1. aqueous [Ce(C2O4)3(H2O)2]³⁻, distorted dodecahedral, doublet, ligand bound by 6 carboxyl O; ligand, in any protonation state: oxalate: ωB97M-V/SMD//B3LYP-D4 with no outer waters lowest Ce–O(carboxyl) Wiberg bond index 0.36, largest Wiberg index of the Ce–O bonds to carboxyl donor atoms 0.39, min. Ce–O(aqua) Wiberg bond order (WBO) 0.24, greatest Ce–O_w Wiberg index among the water ligands 0.25